DFT results

formula; symmetry; case; method; result
Al4NiPt3; P4/mmm, no. 123; platinum-site copper (Cu_{Pt}) (14-fold site), 1 in 12; DFT (PBEsol); substitution energy 1.0 eV
F6SrZn2; P-31m, no. 162; (11-20) surface, 5.3 Å film; HSE06 hybrid DFT; surface energy 0.4 J/m²